DFT results

crystal	space group	functional	remark	net magnetization [μ_B/atom]	measured
iron	Fm-3m, #225	DFT (PBEsol)	doubtful	0.42	Fe (bcc, Im-3m): saturation moment per atom 2.2 μB